compound; system; method; remark; ΔE of the conversion reaction [eV]
bare monoclinic HfO2(-111); reaction Hf* + TiF4(g) → [1 Ti in Hf's place]* + HfF4(g) at a top Hf atom (originally bonded to 6 O), 1.31 nm² cell; r²SCAN+rVV10; not checked against measurements; 0.87
uncovered (110) surface of SnO2 in the rutile structure; reaction Sn* + WCl6(g) → [1 W in Sn's place, with 2 Cl adsorbed]* + SnCl4(g) at a top Sn atom (originally bonded to 5 O), cell area 1.29 nm²; rev-vdW-DF2//r²SCAN+rVV10; "not checked against measurements; sensitive to the slab's thickness"; -2.81
bare β-Ga2O3(010); reaction Ga* + BBr3(g) → [1 B in Ga's place]* + GaBr3(g) at a top Ga atom (originally bonded to 3 O), 1.37 nm² cell; rev-vdW-DF2//r²SCAN+rVV10; "not checked against measurements; the surface is metastable, as it has a lower form"; -3.09
Al2O3(0001) (α phase, bare surface); reaction Al* + TaF5(g) → [1 Ta in Al's place, with 2 F adsorbed]* + AlF3(g) at a top Al atom (originally bonded to 3 O), cell area 1.37 nm²; RPBE//r²SCAN+rVV10; not checked against measurements; -1.61
(100)-oriented MgO with a clean surface; reaction Mg* + BCl3(g) → [1 B in Mg's place, with 1 Cl adsorbed]* + MgCl2(g) at a top Mg atom (originally bonded to 5 O), cell area 1.41 nm²; HSE06-D3(BJ)//r²SCAN+rVV10; not checked against measurements; 0.86
clean In2O3(111) surface of the bixbyite phase; reaction In* + NbCl5(g) → [1 Nb in In's place, with 2 Cl adsorbed]* + InCl3(g) at a top In atom (originally bonded to 5 O), cell area 1.78 nm²; HSE06-D3(BJ)//r²SCAN+rVV10; not checked against measurements; -4.22
(100)-oriented NiO with a clean surface; reaction Ni* + TiCl4(g) → [1 Ti in Ni's place, with 2 Cl adsorbed]* + NiCl2(g) at a top Ni atom (originally bonded to 5 O), cell area 1.38 nm²; HSE06-D3(BJ)//r²SCAN+rVV10; not checked against measurements; -1.16
clean Y2O3(111) surface of the bixbyite phase; reaction Y* + Al(CH3)3(g) → [1 Al in Y's place]* + Y(CH3)3(g) at a top Y atom (originally bonded to 5 O), cell area 1.94 nm²; RPBE//r²SCAN+rVV10; not checked against measurements; 3.19
clean anatase TiO2(101); reaction Ti* + SiCl4(g) → [1 Si in Ti's place]* + TiCl4(g) at a top Ti atom (originally bonded to 5 O), cell area 1.55 nm²; HSE06-D3(BJ)//r²SCAN+rVV10; not checked against measurements; 0.21